DFT results

formula	space group	case	functional	remark	E_vac − E_CBM [eV]
WSeTe	P63mc, no. 186	2D slab, 1 monolayer	r²SCAN+rVV10	doubtful	3.17
3C-SiC	F-43m	(110) surface, 7.7 Å film, hydrogen-capped	DFT (PBE)	-	3.06